Within GGA-PBEsol, the ZrN (10-11) surface [P63/mmc, hexagonal] is found to have a surface energy per unit area of 2.29 J/m².

Within r2SCAN meta-GGA, the ordered Ge0.125Si0.875 (100) surface [P-43m, cubic] (remark: may be polar) is found to have a surface energy per unit area of 1.41 J/m².

Within r2SCAN meta-GGA, the (01-15) surface of Ti2Ta2In [R-3m] is found to have a surface energy per unit area of 1.92 J/m².

The (001) surface of ZnMoTeO6 [P21212] was studied in r2SCAN+rVV10, where its surface energy per unit area equals 0.27 J/m².